Computed values

DFT-r2SCAN run on ordered Mg₀.₅Hg₀.₅SeO₄ in C2/m, #12 finished: quadrupole coupling size (Hg) = 308 MHz, highest NQR line (Hg) = 158 MHz
DFT-r2SCAN run on Ti₂FeIr₂AuAl₂ in P4̄m2, #115 finished: field gradient Vzz (Au) = 5.41 ×10²¹ V/m², field gradient's asymmetry (Au) = 0.00, quadrupole coupling size (Au) = 71.6 MHz, highest NQR line (Au) = 35.8 MHz
DFT-r2SCAN run on SrGeWO₆ in P312, #149 finished: rms displacement at 298 K (O, c) = 0.096 Å, rms displacement at 298 K (O, perpendicular to c) = 0.088 Å
r2SCAN with HSE06 band edges run on ordered inverse spinel zinc orthotitanate, Nb_Ti, under the most favorable growth conditions for the defect (remark: further charges may be stable) finished: formation energy with Fermi level at valence band top (charge +1) = -2.87 eV, formation energy with Fermi level at valence band top (charge 0) = 0.76 eV
DFT-r2SCAN run on YAu₆Si₂ in P4/mmm, #123 finished: field gradient Vzz (Si) = 0.34 ×10²¹ V/m²
DFT-r2SCAN run on Co₃Mn₃S₈ in R3̄m, #166 finished: elastic constant (C44) = 19.0 GPa
r2SCAN+rVV10 run on Cu₂Au₂Se₇ in P1̄, #2, Mössbauer hyperfine parameters of 197Au finished: quadrupole splitting (Au) = 2.46 mm/s, field gradient Vzz (Au) = 22.9 ×10²¹ V/m², field gradient's asymmetry (Au) = 0.26
r2SCAN+rVV10 run on PbBi₆Te₁₀ in R3̄m, #166 finished: mean phonon frequency (Pb) = 59 cm-1, mean phonon frequency (Bi) = 69 cm-1, mean phonon frequency (Te) = 91 cm-1